Formula  Case  Theory  Remark  Quadrupole coupling C_Q of ¹⁷O [MHz]
amorphous InGaZnO$_{4}$ generated with a cooling rate of 270 K/ps  O atom (bonded to 1 In, 1 Ga and 1 Zn at 1.82 to 2.11 Å), non-defective cell, melt-quench realization 6  LAK on r2SCAN geometries  such values missed their lab check; a learned potential made the glass  5.05